DFT results

Crystal	Symmetry	Theory	Elastic stiffness constant C11 [GPa]	Elastic stiffness constant C12 [GPa]	Elastic stiffness constant C13 [GPa]	Elastic stiffness constant C33 [GPa]	Elastic stiffness constant C44 [GPa]
Zr₃NiCu₂Al₃	P6̄2m	DFT-r2SCAN	225	81.1	107	192	113